DFT results

| Compound | Space group | Method | Calculated band-gap energy [eV] |
|---|---|---|---|
| MgV5O10 | P1 | HSE | 1.70 |